Calculated properties

* Tm3Ir4Ge13 (Pm-3n): DFT-r2SCAN states at the Fermi level 0.33 per eV per atom
* Sn3Se2S2 (C2/m): r²SCAN+rVV10 shear modulus 18.9 GPa, Young's modulus 48.2 GPa, Poisson ratio 0.27, density 5.34 g/cm³, hydrostatic bulk modulus 29.6 GPa, universal anisotropy index 2.1